First-principles data

- WMo [Fd-3m]: DFT-LDA (remark: doubtful) density of states within about 0.2 eV of the Fermi energy 0.552 states/eV per atom, avg. Fermi velocity vF 4.771 10⁵ m/s
- Mg8La, thin film exposing the (110) face, approx. thickness: 14 Å, orientation: {100} (parent cubic basis), substitution: Cd for outermost Mg: BEEF-vdW density of states within about 0.2 eV of the Fermi energy 0.526 states/eV per atom
- (100) W2IrRh surface [I4/mmm, tetragonal], t_film = 9.7 Å: DFT-LDA density of states within about 0.2 eV of the Fermi energy 0.823 states/eV per atom
- V4W3Mn [P4/mmm, tetragonal]: SCAN+rVV10 density of states within about 0.2 eV of the Fermi energy 0.568 states/eV per atom
- (11-20) V4InC2As surface [P-6m2, hexagonal], t_film = 7.6 Å: BEEF-vdW density of states within about 0.2 eV of the Fermi energy 0.889 states/eV per atom
- (100) Ti6Ni2N surface [C2/m, monoclinic], t_film = 20.1 Å: HSE06 hybrid DFT (remark: doubtful: the k-mesh, or the interpolation on it, may be too coarse) density of states within about 0.2 eV of the Fermi energy 0.539 states/eV per atom
- Ba2TaAs3, thin film exposing the (100) face, film thickness ~13 Å, plane indexed on the ordered lattice: DFT (PBEsol) (remark: doubtful) density of states within about 0.2 eV of the Fermi energy 0.307 states/eV per atom
- Ga2Sn2Bi [I4/mmm, tetragonal]: DFT (PBEsol) density of states within about 0.2 eV of the Fermi energy 0.536 states/eV per atom
- (010) MgIn2 surface [Cm, monoclinic], t_film = 5.0 Å: HSEsol (remark: doubtful) density of states within about 0.2 eV of the Fermi energy 0.285 states/eV per atom
- (100) TiAl3N4 surface [I4/mmm, tetragonal], t_film = 6.2 Å: TM density of states within about 0.2 eV of the Fermi energy 0.397 states/eV per atom
- (110) MgScRhPd surface [F-43m, cubic], t_film = 4.5 Å: r²SCAN+SOC density of states within about 0.2 eV of the Fermi energy 0.360 states/eV per atom
- (010) La2RhSn4 surface [Amm2, orthorhombic], t_film = 11.5 Å: DFT (PBEsol) density of states within about 0.2 eV of the Fermi energy 0.766 states/eV per atom
- (110) Ni3B surface [I-4, tetragonal], t_film = 11.8 Å: r²SCAN+rVV10 density of states within about 0.2 eV of the Fermi energy 0.755 states/eV per atom
- Y2ZnAl [Fm-3m, cubic]: HISS density of states within about 0.2 eV of the Fermi energy 0.431 states/eV per atom, avg. Fermi velocity vF 5.490 10⁵ m/s
- Nb2Co3Ge [P63/mmc], (10-10) surface, 4.2 Å film: r2SCAN meta-GGA density of states within about 0.2 eV of the Fermi energy 1.095 states/eV per atom
- (100) Cu5Sn surface [Cmmm, orthorhombic], t_film = 7.6 Å: r2SCAN meta-GGA density of states within about 0.2 eV of the Fermi energy 0.310 states/eV per atom
- Ta5Nb4Ru [P4/mmm, tetragonal]: r2SCAN meta-GGA density of states within about 0.2 eV of the Fermi energy 1.028 states/eV per atom
- Ni2PTe2 [P6_3/mmc, hexagonal], 2D sheet, 3 layers thick: r²SCAN+rVV10 density of states within about 0.2 eV of the Fermi energy 0.501 states/eV per atom
- Sc4SbTe3 [I4/mmm], (100) surface, 11.6 Å film: r²SCAN+SOC density of states within about 0.2 eV of the Fermi energy 0.664 states/eV per atom
- (100) RuIn3 surface [Pnma, orthorhombic], t_film = 10.9 Å: r2SCAN meta-GGA density of states within about 0.2 eV of the Fermi energy 0.497 states/eV per atom
- (100) La2SbO2 surface [I4/mmm, tetragonal], t_film = 8.0 Å: DFT-LDA (remark: doubtful) density of states within about 0.2 eV of the Fermi energy 0.235 states/eV per atom
- (10-10) Zr3IrGa5 surface [P-62m, hexagonal], t_film = 23.0 Å: r2SCAN meta-GGA density of states within about 0.2 eV of the Fermi energy 0.338 states/eV per atom
- YRuSn3 [I4mm], (100) surface, 4.7 Å film: DFT (PBEsol) (remark: doubtful: the cells may differ in a second way, such as a distortion that only some of them made, so their differences needn't come from the stated change) density of states within about 0.2 eV of the Fermi energy 0.568 states/eV per atom
- PdTa2Te6 [C2/m, monoclinic]: optPBE-vdW density of states within about 0.2 eV of the Fermi energy 0.292 states/eV per atom
- (101) PdNi2Al3 surface [P4/mmm, tetragonal], t_film = 5.5 Å: DFT (PBEsol) density of states within about 0.2 eV of the Fermi energy 0.551 states/eV per atom
- Hf2Ni4ZnAl [P-3m1], (10-10) surface, 10.5 Å film: SG4 density of states within about 0.2 eV of the Fermi energy 0.585 states/eV per atom
- InBiO2, thin film exposing the (10-10) face, around 9 Å in thickness, indices relative to the ordered structure's axes, outermost Bi exchanged for Sb: r2SCAN meta-GGA (remark: doubtful) density of states within about 0.2 eV of the Fermi energy 0.170 states/eV per atom
- (110) Hf3TaNi2 surface [Fmm2, orthorhombic], t_film = 6.6 Å: DFT (PBEsol) density of states within about 0.2 eV of the Fermi energy 1.081 states/eV per atom
- (100) La3Pd surface [Pnma, orthorhombic], t_film = 7.2 Å: HISS density of states within about 0.2 eV of the Fermi energy 0.989 states/eV per atom
- MgAuP [P3m1]: r2SCAN meta-GGA density of states within about 0.2 eV of the Fermi energy 0.187 states/eV per atom
- (110) NbRuNiAl surface [F-43m, cubic], t_film = 6.4 Å: BLYP density of states within about 0.2 eV of the Fermi energy 0.734 states/eV per atom
- (110) SrSc4Ni5 surface [P4/mmm, tetragonal], t_film = 6.8 Å: DFT (PBEsol) density of states within about 0.2 eV of the Fermi energy 0.651 states/eV per atom